| crystal | space group | method | result |
|---|---|---|---|
| La<sub>2</sub>CF | R-3m | DFT-r2SCAN | wavelength at the reflectance minimum 660 nm; reflectance at the local minimum of the reflection spectrum 20 % |
| YCuPH | P4/nmm | DFT-r2SCAN | L* 72; a* -1; CIELAB b* 2; CIELAB chroma C* 2 |
| BaNb<sub>5</sub>O<sub>13</sub> | Pbcm | DFT-r2SCAN | average volume per atom 14 Å^3/atom |
| TiAl | Cmcm | DFT-r2SCAN | titanium 3d occupation number per atom 2.9; occupied Ti 3d band centre relative to E<sub>F</sub> -1.24 eV; aluminum 3p occupation number per atom 2.4; occupied Al 3p band centre relative to E<sub>F</sub> -2.92 eV |
| CrFe<sub>2</sub>Ir | I4/mmm | DFT-r2SCAN | modulus of rigidity (G) 80.2 GPa; Young's modulus (Y) 209 GPa; Poisson ratio (ν) 0.30; calculated density 11.4 g/cm³; K 175 GPa; Ranganathan–Ostoja-Starzewski anisotropy index 1.5 |
| MgGe<sub>2</sub>Te<sub>3</sub> | Immm | r2SCAN+rVV10 | elastic constant C<sub>44</sub> 25.1 GPa; elastic constant C<sub>55</sub> 58.0 GPa; elastic constant C<sub>66</sub> 26.7 GPa |
| Y<sub>2</sub>HfZrP<sub>4</sub> | P2/m | DFT-r2SCAN | yttrium 4d occupation number per atom 2.1; hafnium 5d occupation number per atom 2.9; zirconium 4d occupation number per atom 2.9; phosphorus 3p occupation number per atom 3.9; occupied P 3p band centre relative to E<sub>F</sub> -3.62 eV |
| YNi<sub>9</sub>Zn<sub>2</sub> | R-3m | DFT-r2SCAN | PDOS(E<sub>F</sub>) of yttrium 4d orbitals per eV per atom of Y 0.28; PDOS(E<sub>F</sub>) of nickel 3d orbitals per eV per atom of Ni 0.77; PDOS(E<sub>F</sub>) of zinc 3d orbitals per eV per atom of Zn 0.007 |
| Nb4Mo3Rh | Pmmm | DFT-r2SCAN | intensity reflection coefficient at 450 nm 56 %; intensity reflection coefficient at 550 nm 64 %; intensity reflection coefficient at 633 nm 70 %; intensity reflection coefficient at 650 nm 71 % |
| Cs<sub>2</sub>LaYSe<sub>4</sub> | P2/m | r2SCAN+rVV10 | mean Bader charge on cesium atoms 0.77 e; mean Bader charge on lanthanum atoms 1.85 e; mean Bader charge on yttrium atoms 1.99 e; mean Bader charge on selenium atoms -1.35 e |
| C<sub>14</sub>H<sub>18</sub>N<sub>2</sub>O<sub>3</sub>S | P-1 | r2SCAN+rVV10 | V<sub>zz</sub> at the S nucleus -20.7 ×10²¹ V/m²; η<sub>Q</sub>(S) 0.94; magnitude of the S quadrupole coupling constant 34.7 MHz; max. NQR freq. (S) 19.7 MHz |
| LaCoAs2 | Cmmm | DFT-r2SCAN | mean La Bader volume 21.5 Å^3; mean Co Bader volume 12.8 Å^3; mean As Bader volume 24.1 Å^3 |
| C<sub>12</sub>H<sub>8</sub>CdN<sub>2</sub>O<sub>4</sub>S | P-42<sub>1</sub>m | r2SCAN+rVV10 | conduction-band density-of-states effective mass 13 m_0; effective density of states for electrons at T = 300 K 1.2e+21 per cm³; energy offset of the second conduction band from the first 0.00 eV; m<sub>h</sub> 2.0 m_0; density-of-states mass m<sub>d</sub>* for holes 3.9 m_0; effective valence band density of states (300 K) 1.9e+20 per cm³ |
| Mg<sub>14</sub>GaSn | Amm2 | DFT-r2SCAN | intensity reflection coefficient at 450 nm 88 %; intensity reflection coefficient at 550 nm 88 %; intensity reflection coefficient at 633 nm 87 %; intensity reflection coefficient at 650 nm 87 % |
| Cu<sub>3</sub>Se<sub>2</sub>F<sub>2</sub> | P2<sub>1</sub>/c | DFT-r2SCAN | elastic constant C<sub>11</sub> 32.4 GPa; elastic constant C<sub>12</sub> 32.3 GPa; elastic constant C<sub>13</sub> 41.2 GPa; elastic constant C<sub>22</sub> 89.6 GPa; elastic constant C<sub>23</sub> 59.2 GPa; elastic constant C<sub>33</sub> 174 GPa |
| Rb<sub>5</sub>SrNbP<sub>4</sub> | Cc | r2SCAN+rVV10 shifted to the HSE06 gap | computed onset energy in excess of the band gap E<sub>g</sub> 0.26 eV; direct absorption onset at α = 10 μm⁻¹ 2.41 eV; α<sub>dir</sub>(589 nm) 3.3 per μm; theoretical maximum power conversion efficiency of a 0.5 μm thick solar cell from direct absorption 22.0 % |
| CaUTaO<sub>6</sub> | P-31c | DFT-HSE06 | computed band-gap energy 3.6 eV |
| MgOsO4 | Cmmm | r2SCAN+SOC | r²SCAN bandgap including SOC 0.54 eV |
| BaLaCl<sub>5</sub> | C2/c | DFT-HSE06 | computed band-gap energy 5.5 eV |
| HfAg<sub>4</sub> | I4/m | DFT-r2SCAN | computed E<sub>g</sub>^SOC 0.00 eV |
| C<sub>20</sub>H<sub>24</sub>N<sub>2</sub>O<sub>6</sub>S<sub>2</sub> | P-1 | DFT-HSE06 | computed min. direct gap 4.86 eV; computed E<sub>g</sub>^SOC 4.86 eV |
| Zn<sub>2</sub>As<sub>2</sub>O<sub>7</sub> | C2/c | DFT-r2SCAN | hull distance 1 meV per atom; energy of cohesion 4.08 eV atom⁻¹; calculated density 4.79 g/cm³ |
| MnFe<sub>3</sub>Ga | P2<sub>1</sub>/m | DFT-r2SCAN | magnitude of the Ga quadrupole coupling constant 2.89 MHz; max. NQR freq. (Ga) 1.45 MHz |
| Sr2NI | P63/mmc | r2SCAN+rVV10 | mean Sr Bader volume 19.5 Å^3; mean N Bader volume 23.8 Å^3; mean I Bader volume 43.5 Å^3 |